DFT results

The (11-21) surface plane of hexagonal In<sub>3</sub>Pt<sub>2</sub>Y<sub>3</sub> (space group P-62m, No. 189) was studied in RPBE, where its E<sub>ad</sub> of H using RPBE equals -0.38 eV. Within RPBE, the (130) surface plane of orthorhombic PbK<sub>2</sub>Te<sub>2</sub> (space group Cmc2<sub>1</sub>, No. 36) (remark: relaxed again to a c axis 26% longer than its try's) is found to have an E<sub>ad</sub> of H using RPBE of 1.21 eV.